Computed values

AlAs model cluster Al(OH)2(H2O)-AsH2 at the second transition state of its aluminum–arsenic bond scission by HF in aqueous medium, 3 further explicit waters, etchant at 1 mol/L, a path on which the metal first binds the new group; at this point: 2 H transfers / ωB97M-V/SMD//B3LYP-D4 / Al-As Wiberg bond order (bond to the leaving group): 0.68 / intrinsic atomic orbital charge on the central Al: 1.42 e / intrinsic atomic orbital charge on the leaving As: -0.04 e